Computed values

Compound, Space group, Method, Energy of formation [eV/atom]
AlHf4N3, P-6m2, r2SCAN meta-GGA, -1.5